Compound & Space group & Case & Method & Theoretical energy gap [eV] \\
\hline
AgLiCl2 & R3m & (11-20)-oriented surface, thickness t = 6.0 Å & HSE06 & 4.36 \\
SnSi5 & Cm & - & LDA & 0.24 \\